{"compound": "(N3S4)(HSO4)", "space_group": "P1", "method": "r2SCAN", "ΔH_f [eV atom⁻¹]": -0.30}
{"compound": "ilmenite-type sodium bismuthate", "method": "r2SCAN+rVV10", "ΔH_f [eV atom⁻¹]": -1.32}
{"compound": "BaPb2IF5", "space_group": "P4/nmm", "method": "r2SCAN", "ΔH_f [eV atom⁻¹]": -2.84}
{"compound": "silver metaphosphate", "space_group": "R3, #146", "method": "PBE", "ΔH_f [eV atom⁻¹]": -1.51}